Crystal & Symmetry & Theory & Result & experiment \\
\hline
AlSiSe & R-3m & HSE06 & calculated least direct gap 2.35 eV; calculated band gap with spin-orbit coupling 1.75 eV & - \\
K2Pb2STe2 & C2/m & HSE06 & calculated least direct gap 1.54 eV; calculated band gap with spin-orbit coupling 0.71 eV; calculated least direct gap with spin-orbit coupling 1.08 eV & - \\
C14H11IN2S & P-1 & HSE06 & calculated least direct gap 3.44 eV; calculated band gap with spin-orbit coupling 3.37 eV; calculated least direct gap with spin-orbit coupling 3.44 eV & - \\
C16H13BrO2S & P-1 & HSE06 & calculated least direct gap 3.40 eV; calculated band gap with spin-orbit coupling 3.40 eV & - \\
La3CuGeSe7 & P63 & HSE06 & calculated least direct gap 2.21 eV; calculated band gap with spin-orbit coupling 2.07 eV & band gap = 2.0 eV (hexagonal, approximate value) \\
BaV4O8 & C2/m & HSE06 & calculated least direct gap 1.69 eV & - \\
thallium copper oxide (TlCu2O2) & Imma & r²SCAN+U & calculated least direct gap 1.60 eV; calculated band gap with spin-orbit coupling 1.17 eV & - \\
rubidium cerium cobalt selenide (RbCeCoSe3) & Cmcm & HSE06 & calculated least direct gap 1.53 eV & - \\
LiSr2NH2 & Pnma & HSE06 & calculated least direct gap 2.47 eV; calculated band gap with spin-orbit coupling 2.37 eV & - \\
CaCl3FTl2 & Immm & r²SCAN+rVV10 & calculated least direct gap 3.48 eV; calculated band gap with spin-orbit coupling 3.16 eV & - \\
rubidium iodide (RbI2) & I4/mmm & HSE06 & calculated least direct gap 2.12 eV; calculated band gap with spin-orbit coupling 1.91 eV; calculated least direct gap with spin-orbit coupling 1.94 eV & - \\
calcium zirconium oxide (Ca2Zr3O8) & C2/m & GW (G0W0 from r²SCAN) & calculated least direct gap 6.25 eV; quasiparticle weight at valence top 0.77; quasiparticle weight at conduction bottom 0.82; calculated band gap with spin-orbit coupling 6.15 eV; calculated least direct gap with spin-orbit coupling 6.25 eV & - \\